Simulation summary

Crystal, Case, Theory, Remark, E_seg relative to a substitutional site in bulk TiSi2 (negative if bound) [eV]
Ru on the Ti site at the (131) twin boundary in C54 TiSi2, "replacing Ti at 0.4 Å from the GB plane, one solute per 0.73 nm² of boundary, axes chosen so that a < b < c", r2SCAN, not checked against measurements, 0.09